Calculated properties

- PtP2S6 (space group R3), at 300 K: r2SCAN+rVV10 κ<sub>L</sub> along a 15 W/(m K), κ<sub>L</sub> along b 15 W/(m K), LTC along the c-axis 2.2 W/(m K)